Simulation summary

We ran PET-MAD-S 1.6 (machine-learned potential) on Au4Ag2ZnCd (I4/mmm) (remark: doubtful: the cell and its end members may not have kept one structure) and found that its mixing energy relative to Au$_{2}$AgZn and Au$_{2}$AgCd in the P4/mmm structure is 21.12 meV per atom.